Simulation summary

Zr2RhCu (space group P2_1/m) by DFT (r2SCAN) -> C11 195 GPa, C12 123 GPa, C13 110 GPa, C22 216 GPa, C23 131 GPa, C33 169 GPa
BaMn2O4 (space group P21/m) by r2SCAN+U -> C44 26.4 GPa, C55 18.7 GPa, C66 48.8 GPa, C15 -0.1 GPa, C25 0.1 GPa, C35 -0.1 GPa
HgSnSe (space group Cmcm) by r2SCAN+rVV10 -> C11 42.2 GPa, C12 24.3 GPa, C13 18.8 GPa, C22 26.8 GPa, C23 13.6 GPa, C33 81.6 GPa
BaCa2LaNi (space group P4/mmm) by DFT (r2SCAN) -> C11 44.5 GPa, C12 9.9 GPa, C13 16.5 GPa, C33 56.3 GPa, C44 18.6 GPa, C66 7.7 GPa